{"formula": "free-standing La₂O₃ (0001) thin film of 6 cation layers (hexagonal, P-3m1)", "case": "indexed on a 3.9 × 3.9 × 6.1 Å cell, 2×2 cell, bare, 1 Al for La per 53 Å² cell, dopants in the middle layers", "xc": "LDA on r2SCAN+rVV10 geometries", "remark": "not checked against measurements", "solution energy (taking up corundum and giving off hexagonal La2O3) [eV per Al]": 1.631, "unsigned change in vacuum-level step relative to the undoped film [eV]": 0.50}
{"formula": "amorphous oxide with a metal composition of In:Ga:Zn = 1:1:2", "case": "O atom (bonded to 2 In and 2 Zn; 2.87 Å from the defect) at an O vacancy (charge +2; the missing O was bonded to 4 In; nearest metals In at 2.3 Å, In at 2.4 Å, In at 2.4 Å, Zn at 2.8 Å and In at 3.3 Å)", "xc": "HSE06 on r2SCAN geometries", "remark": "such values missed their lab check; a learned potential made the glass; includes a lasting rearrangement of the glass", "¹⁷O quadrupolar coupling constant C_Q [MHz]": -2.34}